compound; case; method; remark; log10(net TOF / s⁻¹) at 150 °C, without competing reactions; log10(net TOF / s⁻¹) at 250 °C, without competing reactions; log10(net TOF / s⁻¹) at 350 °C, without competing reactions; log10(net TOF / s⁻¹) at 450 °C, without competing reactions
amorphous SiO2 surface with an OH density of 4.1 nm⁻²; "reaction C2H3O2* + H2 → AcOH + H* at a full inhibitor layer of acetic acid (bound by AcOH + OH* → C2H3O2* + H2O; 3.4 per nm²), 10 Pa gas pressure, 1.45 nm² cell"; transition-state theory on optB88-vdW//r²SCAN+rVV10; "r2SCAN+rVV10 missed its lab check on layers' densities and losses; one patch of a glass that a learned potential made; the loss may only thin the layer; the slab has a lower form"; -18.3; -14.4; -11.8; -9.8